Compound  Space group  Theory  Result
Ba₃Rh₂HfO₉  P-3m1  DFT-r2SCAN  site moments (Rh) 0.49 μB
Ce₂UPu₃P₆  C2/m  DFT-r2SCAN  site moments (Ce) 0.79 μB; site moments (U) 2.20 μB
CrUMoO₆  P-31c  r2SCAN+U  site moments (Cr) 2.41 μB; site moments (U) 0.28 μB; site moments (Mo) 1.78 μB
Ca₂GdTaO₆  Pc  DFT-r2SCAN  site moments (Gd) 6.85 μB
CaPuV₂O₈  I-4m2  DFT-r2SCAN  site moments (Pu) 3.55 μB
FeCoAl₂  P4/mmm  DFT-r2SCAN  site moments (Fe) 1.74 μB; site moments (Co) -0.87 μB
Tl2IrBr2Cl4  C2/m  r2SCAN+rVV10  site moments (Ir) 0.45 μB; site moments (Br) 0.05 μB; site moments (Cl) 0.05 μB
FeCr₂Te₄  C2/m  DFT-r2SCAN  site moments (Fe) 3.23 μB; site moments (Cr) 3.28 μB